compound & case & method & remark & initial-state Zn 1s core-level shift (CLS) from the mean Zn binding energy in the defect-free film [eV] & initial-state ΔBE(Zn 1s) vs. the same atom without the defect [eV] \\
\hline
non-crystalline InGaZnO4 & Zn atom (bonded to 4 O; 3.95 Å from the defect) at an O vacancy holding one H (charge +1; as H on metal; the missing O was bonded to 2 Ga and 1 Zn; nearest metals Zn at 2.2 Å, Ga at 2.2 Å, Ga at 2.4 Å, Zn at 2.8 Å and Ga at 3.2 Å) & DFT (r2SCAN) & not checked against measurements; a learned potential made the glass; without the cell's charged background, about 0.2 eV higher per unit of positive charge; with the core hole its sign may differ & 0.07 & -0.02 \\
amorphous In-Ga-Zn-O (In:Ga:Zn = 3:1:1) & Zn atom (bonded to 4 O; 3.82 Å from the defect) at an O vacancy holding one H (charge +1; as H on metal; the missing O was bonded to 3 In and 1 Ga; nearest metals Ga at 1.7 Å, In at 2.3 Å, In at 2.6 Å, In at 2.7 Å and In at 3.3 Å) & DFT (r2SCAN) & not checked against measurements; a learned potential made the glass; without the cell's charged background, about 0.2 eV higher per unit of positive charge; with the core hole its sign may differ & 0.04 & -0.09 \\